Computed values

Crystal & System & Method & Remark & Isotropic ⁶⁹Ga hyperfine coupling a [MHz] & Axial ⁶⁹Ga hyperfine coupling b (A∥ = a + 2b) [MHz] \\
\hline
gallium nitride (GaN) & (Zn$_{Ga}$ + Zn$_{Ga}$) complex, charge -1, spin 1/2, about Cs symmetry, nucleus: Ga with 4 N at 1.93 to 1.95 Å, 1.93 Å from the atom with the most spin & DD-PBE0 on HSE06 geometries & the isotropic part lacks core polarization & -77.3 & -1.73 \\